Simulation summary

At the PBEsol level, monoclinic La4PdPSe2 (P2/m) shows a ΔH_f of -1.55 eV/atom.
At the HSEsol level, a (100) slab of orthorhombic Cu2SiS3 (Cmc2_1) (10.8 Å film) shows a computed bandgap of 2.78 eV. Measurements on bulk Cu2SiS3 (phase not stated) find a band gap of 2.56 eV.